* Zr3GeO8 (I-42m), at 4.5 GPa: TASK me* 1.30 m_0
* calcium indium chloride (CaInCl₃) (R3m, #160): DFT-r2SCAN me* 0.63 m_0
* Cd2ZnS2Se (P3m1), at 6 GPa: DFT-r2SCAN me* 0.15 m_0
* Ba₂TiOS₃ (Immm, #71): DFT-PBEsol me* 0.88 m_0
* Sb₄SSe₃Te₂ (R3m, #160), -1% biaxial strain in the (0001) plane: rev-vdW-DF2 (remark: doubtful: the gap is so narrow that the bands may be inverted) me* 0.44 m_0
* Pb₂Mg₂SeTe₃ (P-4m2, #115): WC me* 0.73 m_0
* SrSbAsO6 (P-31c): TASK me* 0.56 m_0
* C₃₂H₂₂CuN₈O₄S₄ (P1, #1), at 2 GPa: AK13 (remark: doubtful) me* 3.37 m_0
* sodium lithium iridium hydride (NaLi₂IrH₆) (P-3m1, #164): DFT-r2SCAN me* 0.57 m_0
* C₆H₁₄N₄O₆ (P2₁/c, #14), +4.5% biaxial strain in the (100) plane: rVV10 (remark: doubtful) me* 7.30 m_0
* Cs₂Ca₂H₂Cl₃F (Cmme, #67): DFT-r2SCAN me* 0.60 m_0
* Zn₄SeTe₂S (Cm, #8): SG4 me* 0.12 m_0